With PBEsol, we obtain for disodium trisulfide (Na$_{2}$S$_{3}$) (Fdd2) a volume of 25 Å³/atom.

With r2SCAN, we obtain for MgZn$_{2}$S$_{3}$ (I$\bar{4}$m2) (at 1 GPa) a volume of 20 Å³/atom.

Calculations on TiSi2-type RuAl$_{2}$ with HISS yield a volume of 13 Å³/atom.

With MACE-MPA-0 (machine-learned potential), we obtain for Ru$_{3}$Sb$_{2}$ (P$\bar{3}$m1) a volume of 18 Å³/atom.